First-principles data

Compound	Case	Theory	Remark	Result
bare AlN(10-10)	surface Al atom (bonded to 3 N, and to C of the adsorbate; 0.1 Å above the adsorbate-free surface's top heavy atom; one of 2 alike) beside intact adsorbed InMe3, coverage 1.08 per nm²	HSE06 ΔSCF on r2SCAN+rVV10 geometries	its lab check passed, but had no case like this; partly dissociated, with a bond stretched by over 18%; at best metastable, as a reacted form is lower	binding energy offset of the aluminum 2p3/2 photoemission peak from the substrate's own peak -0.07 eV
clean (110)-oriented RuAl surface	surface Al atom (bonded to 6 Ru and 2 Al, and to O of the adsorbate; 0.1 Å above the adsorbate-free surface's top heavy atom) beside intact adsorbed CF3COOH, coverage 1.00 per nm²	RPBE ΔSCF on r2SCAN+rVV10 geometries	its lab check passed, but had no case like this	binding energy offset of the aluminum 2p3/2 photoemission peak from the substrate's own peak 0.66 eV
clean (110)-oriented NiAl surface	surface Al atom (bonded to 6 Ni and 4 Al, and to Mg of the adsorbate; 0.1 Å below the adsorbate-free surface's top heavy atom) beside intact adsorbed MgCp2, coverage 1.08 per nm²	PBEsol ΔSCF on r2SCAN+rVV10 geometries	its lab check passed, but had no case like this; partly dissociated, with a bond stretched by over 18%	binding energy offset of the aluminum 2p3/2 photoemission peak from the substrate's own peak -0.08 eV
hydroxylated α-Al2O3(0001) surface with 15.3 bridging OH groups per nm²	Al atom (in AlCl2; bonded to 2 Cl, and to 3 O of the surface) of the adsorbed product of the step O-H* + AlCl3 → O-AlCl2* + HCl, coverage 0.73 per nm²	r2SCAN ΔSCF on r2SCAN+rVV10 geometries	its lab check passed, but had no case like this; the product may have lower forms	binding energy offset of the aluminum 2p3/2 photoemission peak from the substrate's own peak 1.16 eV; initial-state component of the Al 2p3/2 binding energy shift with respect to the substrate line 0.99 eV; Al 2p3/2 final-state shift vs. the substrate line 0.17 eV